We ran HSE06 ΔSCF on r²SCAN+rVV10 geometries on an O atom (in C4H10O3P; bonded to P; accepting an H bond from O) of reacted BuPO3H2 (split into C4H10O3P (on Si) and H (on O)) on dried a-SiO2 with strained, exposed Si atoms and 1.4 free OH groups per nm² (coverage 0.69 per nm²) (remark: its lab check passed, but had no case like this; one small patch, and a learned potential made the glass; the surface is metastable, as it has a lower form; other products may be lower) and found that its O 1s binding energy (referenced to the vacuum level of the adsorbate-free surface, calibrated to one measured line) is 537.10 eV and its oxygen 1s core-electron binding energy shift (ΔCEBE) from the same level in the substrate is -1.06 eV.